According to r²SCAN + Landauer transport, the fcc Cu(111) / 1 atomic plane of hcp Ru(0001) / fcc Cu(111) junction (listed from the bottom up, matched at 13:12:13 surface cells, strained by up to 1.8%, each crystal's close-packed rows turned from the last one's by 16° then 16°, the two leads aligned) (remark: this method missed its lab check on sharp joins of pure metals; an idealized interface; a layer is distorted or partly rebuilt; it has moments that may be an artifact; a lower structure may exist) has a specific resistance of 0.436 fΩ m², a mean probability of electron backscattering at the interface of 32.7 % and a Landauer–Büttiker conductance per unit area of 0.7489 ×10¹⁵ S/m².

At the r²SCAN + Landauer transport level, the complex stacking fault on (1 1 1) with displacement vector 1/6[1 1 -2] in L12 Al3Lu (remark: this method missed its lab check on pure metals' clean boundaries) shows a specific resistance of 1.06 fΩ m², a mean probability of electron backscattering at the interface of 36.6 % and a Landauer–Büttiker conductance per unit area of 0.3445 ×10¹⁵ S/m².

At the PBEsol + Landauer transport level, the fcc Cu(001) / fcc Rh(001) junction (listed from the bottom up, matched at 10:9 surface cells, strained by up to 0.4%, each crystal's close-packed rows turned from the last one's by 18°) (remark: the same calculation in r2SCAN missed its lab check; an idealized interface) shows a specific resistance of 0.584 fΩ m², an average probability that an electron coming from the lower Cu is reflected of 27.3 %, a mean reflection coefficient for electrons arriving from the top Rh layer of 66.5 % and a Landauer–Büttiker conductance per unit area of 0.8027 ×10¹⁵ S/m².

At the LAK + Landauer transport level, the Σ29 (423)[11-2] symmetric tilt grain boundary in CsCl-type RuAl (remark: the same calculation in r2SCAN missed its lab check on pure metals' clean boundaries) shows a specific resistance of 1.15 fΩ m², a mean probability of electron backscattering at the interface of 61.3 % and a Landauer–Büttiker conductance per unit area of 0.5311 ×10¹⁵ S/m².

According to r²SCAN + Landauer transport, the asymmetric 68° grain boundary (1 -3 10)/(1 -1 -6) in Os2Al3-type Ru2Al3 (remark: this method missed its lab check on pure metals' clean boundaries; a lower structure may exist; a form of nearly equal energy has another resistance) has a specific resistance of 2.80 fΩ m², a ⟨R⟩ for electrons impinging from the (1 -3 10) grain of 55.7 %, a ⟨R⟩ for electrons impinging from the (1 -1 -6) grain of 54.8 % and a Landauer–Büttiker conductance per unit area of 0.1975 ×10¹⁵ S/m².

At the PBEsol + Landauer transport level, the a fault with a vector of about [0.32 -0.5 0.18], which began as the Al-rich antiphase boundary on (1 0 1) with displacement vector 1/2[1 -1 0] in L12 Al3Sc (remark: the same calculation in r2SCAN missed its lab check on pure metals' clean boundaries; it slid to another displacement vector as it relaxed) shows a specific resistance of 0.753 fΩ m², a mean probability of electron backscattering at the interface of 30.2 % and a Landauer–Büttiker conductance per unit area of 0.4012 ×10¹⁵ S/m².

According to r²SCAN + Landauer transport, the fcc Ir(111)/Ir(111) interface with 27.8 × 10¹⁴ O atoms/cm² between the two sides (listed from the bottom up, close-packed rows parallel, the two leads twinned) (remark: this method missed its lab check on sharp joins of pure metals; an idealized interface) has a specific resistance of 1.01 fΩ m², a mean probability of electron backscattering at the interface of 65.8 % and a Landauer–Büttiker conductance per unit area of 0.6487 ×10¹⁵ S/m².

According to LAK + Landauer transport, the Σ57 (445)[1-10] symmetric tilt grain boundary in CsCl-type IrAl (remark: the same calculation in r2SCAN missed its lab check on pure metals' clean boundaries; may not be converged) has a specific resistance of 9.62 fΩ m², a mean probability of electron backscattering at the interface of 73.1 % and a Landauer–Büttiker conductance per unit area of 0.07600 ×10¹⁵ S/m².

According to PBEsol + Landauer transport, the Σ17 (334)[1-10] symmetric tilt grain boundary in CsCl-type NiAl (remark: the same calculation in r2SCAN missed its lab check on pure metals' clean boundaries) has a specific resistance of 0.579 fΩ m², a mean probability of electron backscattering at the interface of 38.4 % and a Landauer–Büttiker conductance per unit area of 0.6634 ×10¹⁵ S/m².

At the LAK + Landauer transport level, the hcp Ru(0001) / 4 atomic planes of bcc Ta(110) / hcp Ru(0001) junction (listed from the bottom up, matched at 11:9:11 surface cells, strained by up to 0.1%, each crystal's close-packed rows turned from the last one's by 5° then 5°) (remark: the same calculation in r2SCAN missed its lab check on sharp joins of pure metals; an idealized interface) shows a specific resistance of 1.37 fΩ m², a mean probability of electron backscattering at the interface of 69.9 % and a Landauer–Büttiker conductance per unit area of 0.5102 ×10¹⁵ S/m².

According to r²SCAN + Landauer transport, the fcc Au(111) / bcc Mo(110) junction (listed from the bottom up, matched at 14:15 surface cells, strained by up to 1%, close-packed rows parallel) (remark: this method missed its lab check; an idealized interface) has a specific resistance of 1.87 fΩ m², an average probability that an electron coming from the lower Au is reflected of 59.3 %, a mean reflection coefficient for electrons arriving from the top Mo layer of 70.2 % and a Landauer–Büttiker conductance per unit area of 0.3458 ×10¹⁵ S/m².

At the r²SCAN + Landauer transport level, the asymmetric 105° grain boundary (-1 -7 0)/(0 0 1) in C49 ZrSi2 (remark: this method missed its lab check on pure metals' clean boundaries; may not be converged) shows a specific resistance of 4.28 fΩ m², a ⟨R⟩ for electrons impinging from the (-1 -7 0) grain of 48.2 %, a ⟨R⟩ for electrons impinging from the (0 0 1) grain of 64.7 % and a Landauer–Büttiker conductance per unit area of 0.1318 ×10¹⁵ S/m².